Calculated properties

| formula | symmetry | method | volume per atom [Å³/atom] |
|---|---|---|---|
| Ta2NbMo5 | #12 | MACE-MPA-0 (machine-learned potential) | 16.6 |